We ran rev-vdW-DF2 on the reaction CHNH2* → CHNH* + H* on Co(0001) (remark: this method missed its lab check) and found that its forward barrier E$_a$,fwd, referenced to the adsorbed reactant is 0.86 eV.

We ran PBEsol on HSE06 geometries on silicon-site zinc in 4H-silicon carbide (4H polytype, charge +1, spin 3/2, on the hexagonal site of Si, about C3v symmetry, nucleus: Si with 4 C at 1.87 to 1.89 Å, 1.87 Å from the atom with the most spin, mean of 6 alike) (remark: the isotropic part lacks core polarization) and found that its isotropic ²⁹Si hyperfine parameter A$_{iso}$ is 4.59 MHz and its anisotropic ²⁹Si hyperfine constant b (A∥ = a + 2b) is -0.51 MHz.

When a free-standing (111) slab of polar orthorhombic (Pca21) ZrO$_2$ with 5 cation layers (polar axis ∥ c, H$_2$O adsorbed on both sides (2 per side per 46 Å² cell), the positive side losing 1 H⁺ per cell to the negative side) is calculated with r²SCAN+rVV10 (remark: not checked against measurements), the longitudinal surface stress along the 7.17 Å edge of the surface cell (negative if compressive) is 2.92 N/m, the in-plane surface stress normal to the 7.17 Å lattice vector (positive = tensile) is 2.24 N/m and the absolute shear surface stress along the 7.17 Å lattice vector is 0.36 N/m.

We ran rev-vdW-DF2 on an ordered monolayer of the amine C10H6F17N (R-NH2 → RNH2*, R = 1H,1H,2H,2H-perfluorodecyl) on pristine Cu$_2$O(111) (coverage 1.61 molecules nm⁻², 1 per surface cell) (remark: a non-stoichiometric surface may be more stable; includes a rearrangement of the surface; the reference surface relaxed to a lower form) and found that its n(gauche) for the tail bonds is 0 per cell, its avg. no. of bonds to substrate is 1 per molecule and its N(molecule)–Cu(surface) bond length is 1.93 Å.

When TaCl5 adsorbed on a full inhibitor layer of butanethiol (bound by BuSH → C4H9* + S* + ½ H2; 2.7 per nm²) on clean W(110) (simulation cell cross-section 1.48 nm²) is calculated with optB88-vdW//r²SCAN+rVV10 (remark: not checked against measurements; it binds more strongly between the inhibitors), the adsorption energy of the intact molecule, negative when bound is -0.98 eV.

When nitrogen at an interstitial site in monoclinic ordered Hf$_{0.5}$Zr$_{0.5}$O$_2$ (Pc) (atomically ordered alloy, global-minimum geometry for each charge state q) is calculated with DFT (r2SCAN) (remark: the supercell may bias an open shell's anisotropy; not checked against measurements), the lowest principal value of the force dipole tensor at defect charge q = 0 (positive when it dilates the crystal) is 1.7 eV, the intermediate eigenvalue of the elastic dipole tensor in charge state 0 (positive for lattice expansion) is 10.4 eV and the elastic dipole tensor, max. principal value (q = 0, > 0 for expansion) is 16.7 eV.

When one H atom captured in an O vacancy in a-InGaZnO_x (In:Ga:Zn = 1:1:4) (site mean, E$_F$ set to the CBM, μ values = ½E(O$_2$) and ½E(H$_2$)) is calculated with HISS (remark: a learned potential made the glass; not checked against measurements), the formation energy of the defect in the +1 charge state is 3.77 eV.

We ran B3LYP-D4/C-PCM with no outer waters on [Zn(C$_2$H$_4$N$_4$)(H$_2$O)$_5$]²⁺ dissolved in water (octahedral, singlet, ligand bound by 1 ring N, protonated at ring N; ligand, in any protonation state: 3-amino-1,2,4-triazole) and found that its O–H bond length for the most positively charged H is 0.972 Å, its ZPE correction is 527.2 kJ mol⁻¹ and its coordination number of Zn is 6.

We ran HSE06 on r²SCAN geometries on an O atom (bonded to 4 In; 3.16 Å from the defect) at an O vacancy (charge 0; the missing O was bonded to 3 In and 1 Ga; nearest metals Ga at 1.6 Å, In at 1.8 Å, In at 2.4 Å, In at 2.7 Å and In at 3.4 Å) in a-InGaZnO (In:Ga:Zn = 3:1:1) (remark: such values missed their lab check; a learned potential made the glass) and found that its C_Q(¹⁷O) is 1.74 MHz.

When O in place of one Ru atom 4.2 Å below the Ru(0001) surface (O relaxes off the site) is calculated with rev-vdW-DF2 (remark: this method missed its lab check on pure metals), the substitutional formation energy E$_f$ (μ_O from gaseous H$_2$O minus H$_2$, μ_Ru from bulk solid Ru) is 3.78 eV.

We ran LAK on r²SCAN geometries on an O atom (neighbours Ga at 1.87 Å (which has 4 O), Ga at 2.07 Å (5 O), Zn at 2.20 Å (5 O), In at 2.21 Å (5 O); 3.01 Å from the defect) at interstitial H (charge -1; as H on metal; nearest metals Zn at 1.6 Å, In at 2.2 Å, Ga at 2.2 Å, Ga at 3.3 Å and Zn at 3.6 Å) in a-InGaZnO (In:Ga:Zn = 1:2:1) (remark: such values missed their lab check; a learned potential made the glass; usually not the lowest form at this charge; includes a lasting rearrangement of the glass) and found that its C_Q(¹⁷O) is 3.25 MHz and its EFG asymmetry parameter η is 0.83.

We ran hybrid DFT (HSE06) on the zinc–nitrogen complex (Zn$_{Ga}$–N$_{O}$) in monoclinic IGZO (InGaZnO$_4$) (P2/m) (Ga and Zn ordered in rows, charge +3, spin 1/2, on the O site with 1 Ga and 3 In at a mean 2.15 Å, about C1 symmetry, nucleus: Zn with 4 O at 1.88 to 2.07 Å, part of the defect, 2.74 Å from the atom with the most spin) (remark: the isotropic part lacks core polarization) and found that its smallest-magnitude principal value of the ⁶⁷Zn hyperfine tensor is 1.80 MHz, its intermediate-magnitude principal value of the ⁶⁷Zn hyperfine tensor is 2.64 MHz and its zinc-67 hyperfine interaction along the principal axis of strongest coupling is 3.84 MHz.

We ran optB88-vdW on rev-vdW-DF2 geometries on an ordered monolayer of the silanetriol C12H12O3Si (O-H* + R-Si(OH)3 → O-Si(OH)2R* + H2O, R = biphenyl-4-yl) on silanol-terminated alpha-quartz SiO$_2$(0001) (9.7 OH nm⁻², all geminal) (coverage 4.87 molecules nm⁻², 2 per surface cell) (remark: this kind of calculation missed its lab check; such changes were mostly too negative; the silanes aren't cross-linked; includes a rearrangement of the surface) and found that its work function shift relative to the uncoated surface, from the vacuum potential step in the absence of band bending is -1.70 eV.

When one Ar atom in amorphous Si3N4 (at one cell's bottleneck, in a ring of 7 Si and 7 N atoms, centred 1.15 Å from the nearest atom of the undisturbed glass, closest contact Ar to N 2.51 Å) is calculated with r²SCAN+rVV10 (remark: not checked against measurements; a learned potential made the glass; bonds of the glass change; a lower path may be missing), the E$_{TS}$ − E$_{gas}$ for permeation (TS: highest point of the easiest path through the glass, gas: free-gas reference state) is 7.23 eV, the diffusion activation energy E$_D$ (maximum along the most favourable pathway through the glass, measured from the most stable site) is 6.11 eV and the ΔE$_{ZPE}$ for the barrier to permeation is 0.04 eV.

When H$_2$S adsorbed on aminated monoclinic HfO$_2$(001), with 3.8 bridging NH$_2$ and 3.8 bridging OH per nm² (associative (non-dissociative) adsorption at 0.95 nm⁻²) is calculated with RPA@PBEsol//r²SCAN+rVV10 (remark: not checked against measurements; the surface is metastable, as it has a lower form), the adsorption energy (negative if bound) is -0.35 eV.

We ran harmonic transition-state theory on r²SCAN+rVV10//rev-vdW-DF2 on the reaction Mo(PhEt)2* → Mo(cyclo[C(CHCH3)CHCHCHCHCH])(PhEt)* + H* on Mo(110) precovered with 4.6 NH per nm² (1.75 nm² cell, PhEt: ethylbenzene) (remark: the same calculation in rev-vdW-DF2 missed its lab check on clean surfaces' barriers; may be too fast, as any rise to the separated fragments isn't counted) and found that its base-10 logarithm of the forward reaction rate constant in s⁻¹ at 200 °C is 12.7, its base-10 logarithm of the forward reaction rate constant in s⁻¹ at 300 °C is 12.8 and its base-10 logarithm of the forward reaction rate constant in s⁻¹ at 400 °C is 12.8.